r2SCAN with semicore states predicts that an O atom (bonded to 2 Ga and 1 Zn at 1.84 to 1.93 Å) in low-density amorphous structure of InGaZnO4 at 5.53 grams per cubic centimetre (defect-free, quenched sample 3) (remark: such values missed their lab check; a learned potential made the glass) has a quadrupole coupling C_Q of ¹⁷O of 6.10 MHz.
r²SCAN predicts that an O atom (neighbours Zn at 1.87 Å (which has 3 O), Ga at 1.88 Å (5 O), Zn at 2.09 Å (4 O), In at 2.36 Å (6 O); 2.41 Å from the defect) at an O vacancy (charge +2; the missing O was bonded to 1 Ga and 3 Zn; nearest metals Zn at 2.2 Å, Zn at 2.4 Å, Ga at 2.7 Å, Zn at 2.9 Å and In at 3.5 Å) in amorphous In-Ga-Zn oxide (In:Ga:Zn = 1:2:1) (remark: such values missed their lab check; a learned potential made the glass; the sign means little, as η is near 1) has a quadrupole coupling C_Q of ¹⁷O of -3.25 MHz and a field-gradient asymmetry η of 0.88.
HSE06 on r2SCAN geometries predicts that an O atom (bonded to 1 In, 1 Ga and 2 Zn; 3.83 Å from the defect) at interstitial H (charge -1; as H on metal; nearest metals Zn at 1.7 Å, Zn at 1.9 Å, In at 2.2 Å, Zn at 2.7 Å and Ga at 3.5 Å) in amorphous oxide with a metal composition of In:Ga:Zn = 1:1:2 (remark: such values missed their lab check; a learned potential made the glass; usually not the lowest form at this charge) has a quadrupole coupling C_Q of ¹⁷O of 3.09 MHz.
HSE06 on r2SCAN geometries predicts that an O atom (bonded to 2 Ga and 2 Zn at 1.91 to 2.13 Å) in amorphous In-Ga-Zn oxide (In:Ga:Zn = 2:1:1) (defect-free, quenched sample 2) (remark: such values missed their lab check; a learned potential made the glass; the sign means little, as η is near 1) has a quadrupole coupling C_Q of ¹⁷O of -2.59 MHz.